Calculated properties

Task: estimate the DD-PBE0 on HSE06 geometries result for Ge on Si's site next to interstitial H in α-quartz SiO2 (P3221) (charge 0, spin 1/2, about C1 symmetry, nucleus: Si with 4 O at 1.60 to 1.61 Å, 3.21 Å from the atom with the most spin) (remark: this charge is never the stable one).
Answer: local spin population from Voronoi analysis 0.006 electrons

Task: estimate the optB88-vdW//rev-vdW-DF2 result for the reaction of Mo(C₆H₆)₂ gas with 24 H₂O gas to form solid molybdenum, 12 CO₂(g) and 30 H₂(g) (remark: this method missed its lab check, putting depositions too far uphill).
Answer: ΔE_elec of reaction 8.31 eV, free energy of reaction, ΔGr, at 200 °C and a partial pressure of 1 bar for each gas -5.53 eV, free energy of reaction, ΔGr, at 300 °C and a partial pressure of 1 bar for each gas -7.33 eV and free energy of reaction, ΔGr, at 400 °C and a partial pressure of 1 bar for each gas -9.21 eV

Q: What does r2SCAN (VASP) give for silicon replacing aluminum at the intrinsic stacking fault on the (111) plane in AlSb (#216) (q = +1)?
A: The net atomic charge of Si from Bader analysis, site nearest the fault plane is 0.2 e, the minimum Si–Sb separation for the site nearest the fault plane is 2.629 angstrom, the Si off-site displacement (site nearest the fault plane) is 0.00 angstrom, the Bader charge on Si in the bulk-like region far from the fault is 0.2 e, the smallest silicon–antimony separation well away from the fault is 2.630 angstrom and the Si off-site displacement (far from the fault plane) is 0.00 angstrom.

Task: estimate the scalar-relativistic r2SCAN result for an isolated pair of neutral Li and Ba atoms (lowest electronic state found, the interaction energy over the bare nuclei's repulsion) (remark: not checked against measurements).
Answer: interatomic screening function at 0.8 Å separation 0.0325, interatomic screening function at 0.9 Å separation 0.0248, interatomic screening function at 1 Å separation 0.0193, interatomic screening function at 1.1 Å separation 0.0151, interatomic screening function at 1.2 Å separation 0.0117 and interatomic screening function at 1.3 Å separation 0.00898

Task: estimate the ωB97M-V//ωB97X-D3(BJ) result for the gas-phase dissociative ionization e⁻ + SiI(NMe2) → SiI + NMe2⁺ + 2 e⁻ (remark: not checked against measurements; a ground state's spin is unsure; the ion is taken intact, though it has a lower isomer).
Answer: 0 K thermochemical limit for the reaction 12.78 eV

Q: What does harmonic transition-state theory on rev-vdW-DF2 give for scission of surface-bound Ir(CH₂CHCH₂)₂ into surface-bound Ir(CH₂CHCH₂) and CH₂CHCH₂ on the Al/Ir termination of IrAl(110) (remark: this method missed its lab check on barriers; a bond is so stretched that an adsorbate may be little more than its pieces; no saddle, and the path may rise further)?
A: The log₁₀ of the forward rate constant kf (s⁻¹) at 200 °C is 8.4, the log₁₀ of the forward rate constant kf (s⁻¹) at 300 °C is 9.2 and the log₁₀ of the forward rate constant kf (s⁻¹) at 400 °C is 9.7.

Q: What does harmonic transition-state theory on RPBE//rev-vdW-DF2 give for the elementary step MoO₂(NH₂)* → MoO₂* + NH₂* on the Mo/N termination of β-Mo₂N(001)?
A: The log₁₀ of the forward rate constant kf (s⁻¹) at 200 °C is 5.9, the log₁₀ of the forward rate constant kf (s⁻¹) at 300 °C is 7.2, the log₁₀ of the forward rate constant kf (s⁻¹) at 400 °C is 8.1 and the log10 of the reverse rate constant in s⁻¹ at 300 °C, per site at unit coverages is 7.4.

Q: What does r2SCAN+rVV10 give for the etch step *RuF4 + *F → RuF5(g) (the Ru is an adatom, and takes F from the terrace) on Ru(0001) with 1.0 F per nm² on its terrace (1.01 nm² cell) (remark: other bonds change too)?
A: The r(Ru-F) at the TS, bond formed is 2.33 angstrom, the length of the shortest of 3 scissile Ru-F bonds in the transition-state geometry is 2.01 angstrom, the length of the longest of 3 scissile Ru-F bonds in the transition-state geometry is 3.61 angstrom and the lower bound on the imaginary frequency of the first-order saddle point is 168 cm⁻¹.

Task: estimate the scalar-relativistic r2SCAN result for a two-atom system of uncharged Li and Br in free space (lowest-energy spin-unrestricted solution found).
Answer: S² expectation value at an internuclear distance of 0.1 Å 2.00, S² expectation value at an internuclear distance of 0.125 Å 0.51, S² expectation value at an internuclear distance of 0.15 Å 0.24, S² expectation value at an internuclear distance of 0.2 Å 0.00, S² expectation value at an internuclear distance of 0.25 Å 0.00 and S² expectation value at an internuclear distance of 0.3 Å 0.00

Q: What does ωB97M-V//ωB97X-D3(BJ) give for the reaction IF₆(g) + e⁻ → IF₅(g) + F⁻(g) (remark: not checked against measurements)?
A: The 0 K thermochemical limit for the reaction is -2.30 eV.

Task: estimate the LAK ΔSCF on r2SCAN geometries result for a Zn atom (neighbours O at 1.91, 1.92, 2.04 and 2.39 Å; nearest metal Zn at 2.97 Å; 2.15 Å from the defect) at an O vacancy (charge +2; the missing O was bonded to 1 In, 1 Ga and 1 Zn; nearest metals Zn at 2.1 Å, Ga at 2.7 Å, In at 2.9 Å, Zn at 3.4 Å and Ga at 3.5 Å) in amorphous In-Ga-Zn oxide (In:Ga:Zn = 1:2:1) (remark: not checked against measurements; a learned potential made the glass; includes a lasting rearrangement of the glass; without the cell's charged background, about 0.2 eV higher per unit of positive charge).
Answer: Zn 2p core-level binding energy shift relative to the Zn average in the defect-free film 0.72 eV

Q: What does DD-r2SCAN give for a Ni atom occupying an Al lattice site in AlN (N↑ − N↓ equivalent to 2 μB at q = +1 and 3 μB at q = 0) (remark: such values missed their lab check)?
A: The emission FWHM at 0 K for electron capture in charge state +1 is 0.51 eV.

Q: What does binary-encounter-Bethe (BEB) theory on Hartree-Fock orbitals with an ωB97M-V threshold give for gaseous ZrCl(OMe)3 (name: chlorotrimethoxozirconium) (remark: not checked against measurements; Hartree-Fock's electronic state may differ from DFT's)?
A: The electron-impact ionization rate constant (Maxwellian EEDF, Te = 2 eV) is 3.4e-16 m³/s, the electron-impact ionization rate constant (Maxwellian EEDF, Te = 3 eV) is 3.1e-15 m³/s, the electron-impact ionization rate constant (Maxwellian EEDF, Te = 5 eV) is 2.2e-14 m³/s and the electron-impact ionization rate constant (Maxwellian EEDF, Te = 10 eV) is 1.2e-13 m³/s.

Task: estimate the ωB97X-D3(BJ) result for the reactant complex of the gas-phase ligand exchange WH2Cp2 + AlH3 → WH3Cp + AlH2Cp (singlet).
Answer: W–C distance (bond broken in the reaction) 2.25 angstrom, Mayer bond order of the W–C bond broken in the reaction 2.49, Al–H distance (bond broken in the reaction) 1.62 angstrom, Mayer bond order of the Al–H bond broken in the reaction 0.94, distance between the W and H atoms that become bonded in the reaction 3.56 angstrom and bond order (Mayer) of the W–H bond formed on going from reactants to products 0.00

Q: What does HSE06 on r2SCAN geometries give for a Ga atom (bonded to 5 O; to 4 O without the defect; 3.76 Å from the defect) at an O vacancy (charge 0; the missing O was bonded to 1 In and 3 Ga; nearest metals In at 1.8 Å, Ga at 1.9 Å, Ga at 2.3 Å, Ga at 2.3 Å and Ga at 3.2 Å) in amorphous indium gallium oxide with an atomic In:Ga ratio of 1:2 (remark: such values missed their lab check; a learned potential made the glass)?
A: The nuclear quadrupole coupling constant C_Q of ⁷¹Ga is -9.2 MHz.

Task: estimate the rev-vdW-DF2 with HSE06 band edges result for Ru in an interstitial position in trigonal Te (chemical potentials referenced to the elemental phases) (remark: an unsure finite-size correction; a lower state may be missing; not checked against measurements).
Answer: formation energy for EF in the middle of the band gap 1.36 eV and most stable charge state with the Fermi level at midgap 0.00 e

Task: estimate the harmonic transition-state theory on optB88-vdW//rev-vdW-DF2 result for the reaction Ta(CH3)3Cl2* + AlCl2* → Ta(CH3)3Cl* + AlCl3* on Al-terminated Al3Ta(110) (remark: the same calculation in rev-vdW-DF2 missed its lab check on barriers; an adsorbed state has a lower form, perhaps behind a barrier; the barrier may be too low, as DFT didn't follow the whole path; no saddle, as the path falls straight to the products).
Answer: log10(kf/s⁻¹) at 200 °C, per site at unit coverages 7.0, log10(kf/s⁻¹) at 300 °C, per site at unit coverages 7.5 and log10(kf/s⁻¹) at 400 °C, per site at unit coverages 7.9

Task: estimate the BEEF-vdW + harmonic transition-state theory on rescaled rev-vdW-DF2 geometries and vibrations result for inward diffusion of N at the ferromagnetic Co(0001) surface (2.1 N atoms/nm², from the lowest-energy site within 2.15 Å below the surface to the lowest-energy site at a depth of 2.15–4.3 Å).
Answer: base-10 logarithm of the rate constant in s⁻¹ at 200 °C -2.1, base-10 logarithm of the rate constant in s⁻¹ at 300 °C 0.5 and base-10 logarithm of the rate constant in s⁻¹ at 400 °C 2.4

Task: estimate the transition-state theory on RPBE//r2SCAN+rVV10 result for the reaction H* + H* → H2(g) (recombinative desorption) at the two atoms of one dimer (Si-H and Si-H) on H-terminated Si(001)-(2×1) with one subsurface C atom directly below the reaction site (surface supercell of 2.36 nm²) (remark: r2SCAN+rVV10 missed its lab check on barriers).
Answer: log10 of the rate constant in s⁻¹ at 400 °C -4.8, log10 of the rate constant in s⁻¹ at 600 °C -0.6, log10 of the rate constant in s⁻¹ at 800 °C 2.0 and log10 of the rate constant in s⁻¹ at 1000 °C 3.8

Q: What does a collision-limit estimate on CCSD(T)//PBE0-D3(BJ) give for the gas-phase reaction Zn(NMe2)(OH) → Zn(NMe2) + OH (remark: not checked against measurements)?
A: The log10 k∞ (s⁻¹), upper bound, 200 °C is -29.6, the log10 k∞ (s⁻¹), upper bound, 300 °C is -21.3 and the log10 k∞ (s⁻¹), upper bound, 400 °C is -15.5.

Q: What does ωB97M-V/C-PCM//B3LYP-D4 give for the Si–N bond-breaking reaction of Si(OH)₃-N(SiH₃)₂ (a cluster representing silicon nitride) with HF and acetic acid in water (associative mechanism, 3 additional explicit waters, preformed etchant complex at 1 mol/L) (remark: this method missed its lab check; the change with temperature is unreliable; ωB97M-V's Si-N barriers are far below those from measured etch rates)?
A: The base-10 logarithm of the per-bond Eyring rate in s⁻¹ at 80 °C and a pre-associated etchant concentration of 1 mol L⁻¹ is 0.4.

Task: estimate the ωB97M-V/SMD//B3LYP-D4 result for the transition state in the aqueous cleavage of the Si-O bond of Si(CH3)3-OSi(CH3)3 by water (3 further explicit waters, in pure water, direct path with no adduct; at this point: Si-O forms, Si-O breaks and 4 H transfers).
Answer: WBI(Si–O_leaving) 0.42, net atomic charge of the silicon centre from intrinsic atomic orbitals 1.50 e, partial charge on the leaving oxygen from intrinsic atomic orbital analysis -0.98 e and Wiberg bond order of the Si–O bond being formed 0.44

Task: estimate the HSE06 (relaxed in HSE06) result for the O-site N dopant in amorphous InGaZnO (In/Ga/Zn = 2/1/1) (site: O, original bonds: O–Ga 1.83 Å, O–Ga 1.84 Å, O–Zn 2.03 Å) (remark: a learned potential made the glass; not checked against measurements, and a related check on crystals missed; one site in one model).
Answer: (0/+1) CTL below the CBM 0.68 eV, (−1/0) CTL below the CBM 0.93 eV, (−1/+1) CTL above the VBM 1.70 eV, (0/+1) CTL above the VBM 1.82 eV and (−1/0) CTL above the VBM 1.58 eV

Q: What does transition-state theory with Eckart tunneling on ωB97M-V//ωB97X-D3(BJ) give for the gas-phase reaction Hf(CH3)2Cp2 + HOSiH2OSiH2OH → Hf(OSiH2OSiH2OH)(CH3)Cp2 + CH4 (path: proton relay through the neighboring OH; second reactant: a molecular model of a pair of neighbouring silanols; surface modeled: silica) (remark: not checked against measurements; the direct proton transfer may be lower)?
A: The log10 of the ratio of reaction rate to collision rate at 100 °C in the high-pressure limit is -9.2, the log10 of the ratio of reaction rate to collision rate at 200 °C in the high-pressure limit is -9.0, the log10 of the ratio of reaction rate to collision rate at 300 °C in the high-pressure limit is -8.9 and the log10 of the ratio of reaction rate to collision rate at 400 °C in the high-pressure limit is -8.8.

Task: estimate the HSE06 result for Pt in an interstitial position in β-Si₃N₄ (#176) (most stable configuration of each charge state) (remark: not checked against measurements).
Answer: change in defect formation energy at -1.5% volumetric strain under hydrostatic deformation, charge state -2, Fermi level at the VBM 96 meV, change in defect formation energy at +1.5% volumetric strain under hydrostatic deformation, charge state -2, Fermi level at the VBM -99 meV, ΔE_form (-2% biaxial strain, (001) plane, q = -2, EF at VBM) 20 meV, ΔE_form (+2% biaxial strain, (001) plane, q = -2, EF at VBM) -36 meV, strain-induced shift in formation energy for the lowest-energy defect orientation, uniaxial stress along [100], -1% strain, q = -2, EF = E_VBM -22 meV and strain-induced shift in formation energy for the lowest-energy defect orientation, uniaxial stress along [100], +1% strain, q = -2, EF = E_VBM -23 meV

Q: What does r2SCAN ΔSCF on r2SCAN+rVV10 geometries give for an Al atom (bonded to 3 C, and to N of the surface) of intact adsorbed AlMe3 on TiN(100) (clean surface) (surface coverage 0.86 nm⁻²) (remark: its lab check passed, but had no case like this; its calibration, in a metal, may not carry over)?
A: The Al 2p3/2 binding energy (referenced to the Fermi level, calibrated to one measured line) is 73.46 eV.

Q: What does ωB97M-V//ωB97X-D3(BJ) give for the gas-phase dissociative ionization e⁻ + MgCpBr → MgCp + Br⁺ + 2 e⁻ (remark: not checked against measurements)?
A: The 0 K thermochemical limit for the reaction is 16.01 eV.

Task: estimate the r²SCAN result for a defect pair of S on a lattice site and O in an interstitial position in Si (charge 0, Cs symmetry, local vibrational mode: the highest of 2, an asymmetric Si-O-Si stretch).
Answer: harm. freq. 926 cm⁻¹, harmonic frequency calculated in the 64-atom host supercell with one k-point 934 cm⁻¹, harmonic LVM frequency with the defect's ¹⁶O replaced by ¹⁸O 884 cm⁻¹ and harmonic vibrational frequency with silicon-30 substituted for silicon-28 at a site 1.65 Å from the defect's oxygen atom 921 cm⁻¹

Q: What does r2SCAN-D4//ωB97X-D3(BJ) give for the gas-phase dissociation n-Si4H10 → SiH3SiH2SiH2 + SiH3 (parent molecule: tetrasilane) (remark: not checked against measurements)?
A: The bond dissociation energy at 0 K is 2.94 eV.

Task: estimate the r2SCAN-D4//PBE0-D3(BJ) result for the gas-phase reaction Mo(nPr)Cl5 → MoCl5 + nPr.
Answer: bond-breaking enthalpy at 298 K 60.0 kJ/mol

Q: What does rev-vdW-DF2 on r2SCAN+rVV10 geometries give for one triplet O2 molecule in hydrogenated amorphous carbon (a-C:H) with 36% H (modelled as C96H54) (at one cell's bottleneck, centred 1.8 Å from the nearest atom of the undisturbed glass, closest contact O to H 1.86 Å) (remark: not checked against measurements; the glass is a bond-switching model; the search can miss sites where the gas takes an electron or reacts; another electronic state may be lower; a lower path may be missing)?
A: The overall permeation barrier along the optimal minimum-energy path (MEP) through the glass, referenced to the isolated gas species is 0.86 eV and the activation energy for diffusion, from the most stable site to the top of the easiest path through the glass is 1.26 eV.

Q: What does r²SCAN give for an O atom (bonded to 1 In and 2 Ga; 3.02 Å from the defect) at interstitial H (charge +1; as a hydroxyl; nearest metals Zn at 2.6 Å, Ga at 2.7 Å, In at 2.7 Å, Zn at 2.7 Å and Zn at 2.8 Å) in amorphous InGaZnO₄ generated with a cooling rate of 270 K/ps (remark: not checked against measurements; a learned potential made the glass; without the cell's charged background, about 0.2 eV higher per unit of positive charge; with the core hole its sign may differ)?
A: The initial-state contribution to the O 1s binding energy shift from the average over O atoms in the defect-free film is 0.56 eV and the O 1s binding energy shift without final-state effects, relative to the same atom in the absence of the defect is 0.15 eV.